Simulation summary

Calculations on SnGeSi2O8 [Cmm2] (-1.6% biaxial strain in the (100) plane) with SevenNet-l3i5 (machine-learned potential) yield a volume of 9.2 Å3/atom.
With MACE-MPA-0 (machine-learned potential), we obtain for Br$_{2}$NaO$_{8}$Rb [R3m] (remark: doubtful: it includes the strain energy of another functional's geometry) a formation energy of -0.44 eV per atom.
Calculations on Cu$_{3}$MgO$_{4}$ [Amm2] with LDA+U yield a D(E) averaged from about 0.2 eV below to about 0.2 eV above E$_{F}$ of 0.339 states/eV per atom, a spin polarization near the Fermi level of -78.58 % and a highest spin magnetic moment among all atomic sites of 0.698 μB.
With DFT-PBE, we obtain for Ag$_{2}$Cu$_{3}$InSn$_{2}$ [Pm] (uniaxial [010] strain of +2%) a volume of 18.9 Å3/atom.
With GFN1-xTB (tight binding), we obtain for an ultrathin sheet of ordered W$_{0.5}$Mo$_{0.5}$Se$_{2}$ (ε$_{xx}$ = +2.25%, other strain components zero, x ∥ shortest lattice vector) a m$_{e}$* of 0.55 m₀.
Calculations on V2SnSiO8 [Imm2] with MACE-MPA-0 (machine-learned potential) yield a volume of 10.3 Å3/atom.
Calculations on ordered InCl$_{0.5}$I$_{0.5}$ [Amm2] (uniaxial [010] strain of +0.75%) with rev-vdW-DF2 yield a hole eff. mass (directional harmonic avg.) of 0.325 m₀, a strain energy of 0.054 meV per atom and an applied uniaxial stress (σ > 0 for tension) of 0.118 GPa.
With DFT (r2SCAN), we obtain for La4LuSc3O12 [P-1] a longest La bond length in the first coordination shell of 2.973 Å.